Computed values

* pyrochlore Sn$_2$Nd$_2$O$_7$: r2SCAN volume 13.6 Å³/atom
* Nb$_2$CaO$_4$ [Pbcm], (010)-oriented surface: r2SCAN surface energy 1.36 J/m2